At the r2SCAN+U level, Mg3Fe2O7 (space group Cmc21) (at 300 K) shows a median mean free path of heat carriers of 24 nm, a median v_g (heat carriers) of 3.9 km/s and a median phonon scattering time for heat-carrying modes of 5.5 ps.